[HSE03] Ga2Al3P5 (C2), (100) surface, 12.9 Å film: E_vac − E_CBM = 4.5 eV
[MACE-MPA-0 (machine-learned potential)] LaSc3Al4O12 (Im-3m, No. 229): highest zone-center phonon frequency of the computed cell = 814.8 cm⁻¹
[vdW-DF3-opt2] Sn2Ge9Si5 (Cm, No. 8): density of states within about 0.4 eV of the Fermi energy = 0.087 states/eV per atom
[HSE06] Sn2AsTe (R3m, No. 160), Al on the As site, site fraction 1/7: ΔE_sub = 0.7 eV
[PBEsol] V3GaN (Cmcm, No. 63): mean atomic volume = 12 Å^3/atom
[SevenNet-l3i5 (machine-learned potential)] TaNbN2 (Imm2, No. 44): ΔE_f = -1.0 eV per atom
[SOGGA] Y2Ta3NbGe4 (C222, No. 21): density of states within about 0.4 eV of the Fermi energy = 0.331 states/eV per atom
[MS-PBEl] Mg2TiAu3(110) surface (P4/mmm, No. 123), 8.9 Å thin film: work function φ = 4.0 eV
[PET-OMat-S (machine-learned potential)] MgPt2In (I4/mmm), (100) surface, 10.4 Å film: surface energy σ = 1.0 J/m^2
[BLYP] Ba3SrTa2O9 (P63/m, No. 176): computed widest DOS gap near the Fermi level E_F = 4.217 eV, computed energy gap between occupied and unoccupied states = 4.217 eV
[r2SCAN] lithium niobite (LiNbO2), Ge on the Li site, site fraction 1/8: cell parameter a = 2.915 Å, lattice parameter c = 10.74 Å, mean distance between the dopant and its 6 nearest neighbours = 2.220 Å, relative change in volume per atom = 3.768 %
[PBEsol] Sn3Si5Ge8 (R3m, No. 160), Sb on the Ge site (site 5 of 8), site fraction 1/24 (remark: doubtful: it relaxed to a cell whose proportions differ from the given one's by over 8%): density of states within about 0.4 eV of the Fermi energy = 0.159 states/eV per atom
[r2SCAN] RbLiCdS2 (C2/m): ΔE_f = -1.2 eV per atom
[MS-PBEl] TaNb3Co8 (P3m1, No. 156), neutral Co-site vacancy (site 2 of 4), 36-atom supercell: density of states within about 0.4 eV of the Fermi energy = 1.198 states/eV per atom, spin polarization P close to the Fermi level = -0.34 %, total spin magnetic moment of the cell = 31.75 Bohr magnetons, largest local spin magnetic moment μ_spin = 1.592 Bohr magnetons
[HSE06] Rb2TcF6 (P-3m1, No. 164), neutral interstitial Tc, 27-atom supercell (remark: doubtful: the average over energy may be far from the value at the Fermi level itself, and can even change the other way): density of states within about 0.4 eV of the Fermi energy = 0.224 states/eV per atom
[rev-vdW-DF2] Ga3Al3N5Sb (P3m1, No. 156), O on the N site (site 1 of 5), with 5% oxygen: density of states within about 0.4 eV of the Fermi energy = 0.090 states/eV per atom